DFT results

Calculations on MoS2–WS2 mixed crystal with 15% WS2 and P impurities at a density of 10^17.85 cm⁻³ (growth conditions: 650 °C, anion share 0.62) with VASP (PBEsol with hybrid band edges) (remark: an upper limit) yield a log10 of the compensating charge per cm³ of 12.
With HSE (33% exact exchange) defect energies in mass action, we obtain for Be-doped GaAs (10^18.02 cm⁻³) grown at 800 °C with an anion share of 0.15 (remark: an upper limit) a log10 of the compensating charge per cm³ of 12.
With VASP (PBEsol with hybrid band edges), we obtain for Li-doped Cu2O (10^15 cm⁻³) grown at 600 °C with an anion share of 1 a log10 of the compensating charge per cm³ of 18.15 and a supersaturation of -0.914 eV.
Calculations on 10^20 cm⁻³ B-doped Si after growth at 1200 °C in 10^−2.5 bar of hydrogen followed by an anneal at 400 °C with our DFT code (r²SCAN) (remark: an upper limit) yield a log10 of the compensating charge per cm³ of 12.
Calculations on CuGaO2, doped with 10^19.5 cm⁻³ Mg, grown at 800 °C with anion share 0.5 and copper share 1 with HSE06 defect energies in mass-action equilibrium yield a log10 of the compensating charge per cm³ of 12.11.
Calculations on Cd-doped GaAs (10^17.5 cm⁻³) grown at 675 °C with an anion share of 0.4 with our DFT code (r²SCAN) (remark: an upper limit) yield a log10 of the compensating charge per cm³ of 12.
Calculations on CuAlO2, doped with 10^20.3 cm⁻³ Mg and 10^16 cm⁻³ Ag, grown at 1000 °C with anion share 1 and copper share 0.9 with VASP (PBEsol with hybrid band edges) yield a log10 of the compensating charge per cm³ of 18.48 and a supersaturation of 0.0283 eV.
Calculations on SnS, doped with 10^17.5 cm⁻³ Na, grown at 300 °C with anion share 1 with our DFT code (r²SCAN) (remark: an upper limit) yield a log10 of the compensating charge per cm³ of 12.
Calculations on a 4H-SiC crystal grown in hydrogen (10^−1 bar, 1350 °C, anion share 0.6) with Al incorporated at 10^18.1 cm⁻³ with our DFT code (r²SCAN) (remark: hydrogen from H2 or its compound with the anion, whichever gives it the lower chemical potential; an upper limit) yield a log10 of the compensating charge per cm³ of 12.
Calculations on GaAs–GaSb mixed crystal with 50% GaSb and Be impurities at a density of 10^19.5 cm⁻³ (growth conditions: 550 °C, anion share 0.3) with our DFT code (r²SCAN) (remark: an upper limit) yield a log10 of the compensating charge per cm³ of 12.
Calculations on WS2, doped with 10^20.7 cm⁻³ Nb, grown at 1100 °C with anion share 1 with VASP (PBEsol with hybrid band edges) (remark: an upper limit) yield a log10 of the compensating charge per cm³ of 12.
Calculations on Si with 41% Ge, doped with 10^20 cm⁻³ Ga, grown at 400 °C with VASP (PBEsol) (remark: an upper limit) yield a log10 of the compensating charge per cm³ of 12.
With our DFT code (r²SCAN), we obtain for BAs–BP alloy (25% BP) doped with Ge to 10^16.7 cm⁻³, grown at 825 °C, anion share 0 and a hydrogen partial pressure of 10^0 bar, with a post-growth anneal at 600 °C (remark: an upper limit) a log10 of the compensating charge per cm³ of 12.
Calculations on GaAs, doped with 10^18.1 cm⁻³ Zn, grown at 520 °C with anion share 0.6 and 10^−1 bar of hydrogen, annealed at 400 °C with HSE (33% exact exchange) defect energies in mass action (remark: an upper limit) yield a log10 of the compensating charge per cm³ of 12.
Calculations on phosphorus-doped ZnTe with a dopant concentration of 10^18 cm⁻³, annealed at 450 °C after growth at 500 °C, an anion share of 0 and a hydrogen partial pressure of 10^−1 bar with VASP (PBEsol) (remark: an upper limit) yield a log10 of the compensating charge per cm³ of 12.
Calculations on Si, doped with 10^20.04 cm⁻³ B, grown at 850 °C with HSE (25% exact exchange in Si, 33% in Ge) defect energies with mass action (remark: an upper limit) yield a log10 of the compensating charge per cm³ of 12.
Calculations on zinc-doped AlSb with a dopant concentration of 10^17.5 cm⁻³, annealed at 400 °C after growth at 400 °C, an anion share of 0.27 and a hydrogen partial pressure of 10^−1 bar with our DFT code (r²SCAN) (remark: an upper limit) yield a log10 of the compensating charge per cm³ of 12.
With our DFT code (r²SCAN), we obtain for 900 °C-grown Si with 10^19.63/cm³ Ga doping (remark: an upper limit) a log10 of the compensating charge per cm³ of 12.
Calculations on Be-doped BAs (10^18.78 cm⁻³) grown at 900 °C with an anion share of 0 with VASP (PBEsol) (remark: an upper limit) yield a log10 of the compensating charge per cm³ of 12.
With HSE (25% exact exchange, 33% in cubic BN) defect energies in mass action, we obtain for Be-doped BAs (10^18.55 cm⁻³) grown at 900 °C with an anion share of 1 (remark: an upper limit) a log10 of the compensating charge per cm³ of 12.
Calculations on a solid solution of 5% Si in Ge grown at 700 °C and containing 10^19.9 Ga dopant atoms per cm³ with VASP (PBEsol) (remark: an upper limit) yield a log10 of the compensating charge per cm³ of 12.
With VASP (PBEsol with hybrid band edges), we obtain for a crystal of CuAlO2 grown at anion share 1, copper share 1 and a temperature of 880 °C, with beryllium doping of 10^18.5 per cm³ a log10 of the compensating charge per cm³ of 17.31 and a supersaturation of 0.409 eV.
With VASP (PBEsol), we obtain for 600 °C-grown Ge with 10^15.1/cm³ Ga doping (remark: an upper limit) a log10 of the compensating charge per cm³ of 12.
Calculations on Li-doped ZnO (10^16.65 cm⁻³) grown at 1300 °C with an anion share of 1 with our DFT code (r²SCAN) (remark: an upper limit) yield a log10 of the compensating charge per cm³ of 12.
With our DFT code (r²SCAN), we obtain for zinc-doped GaAs with a dopant concentration of 10^19.3 cm⁻³, annealed at 550 °C after growth at 720 °C, an anion share of 0.45 and a hydrogen partial pressure of 10^−1 bar (remark: an upper limit) a log10 of the compensating charge per cm³ of 12.
With our DFT code (r²SCAN), we obtain for 10^18.5 cm⁻³ Ga-doped 4H-SiC from growth at 1525 °C and anion share 0.8 (remark: an upper limit) a log10 of the compensating charge per cm³ of 12.
Calculations on zinc-doped BP with a dopant concentration of 10^17.15 cm⁻³, annealed at 700 °C after growth at 1100 °C, an anion share of 0 and a hydrogen partial pressure of 10^−1 bar with VASP (PBEsol) (remark: an upper limit) yield a log10 of the compensating charge per cm³ of 12.
Calculations on Na-doped SnSe (10^18.2 cm⁻³) grown at 310 °C with an anion share of 1 with HSE (33% exact exchange) defect energies in mass action (remark: an upper limit) yield a log10 of the compensating charge per cm³ of 12.
With VASP (PBEsol with hybrid band edges), we obtain for Nb-doped WSe2 (10^20.7 cm⁻³) grown at 600 °C with an anion share of 0.15 (remark: an upper limit) a log10 of the compensating charge per cm³ of 12.
Calculations on a solid solution of 10% Si in Ge grown at 500 °C and containing 10^20.47 Ga dopant atoms per cm³ with our DFT code (r²SCAN) (remark: an upper limit) yield a log10 of the compensating charge per cm³ of 12.
Calculations on BAs–BP alloy (15% BP) doped with Be to 10^18.83 cm⁻³, grown at 900 °C, anion share 0 and a hydrogen partial pressure of 10^−1 bar, with a post-growth anneal at 600 °C with VASP (PBEsol) (remark: an upper limit) yield a log10 of the compensating charge per cm³ of 12.
With our DFT code (r²SCAN), we obtain for a solid solution of 30% Ge in Si grown at 700 °C and containing 10^15.4 Zn dopant atoms per cm³ (remark: an upper limit) a log10 of the compensating charge per cm³ of 12.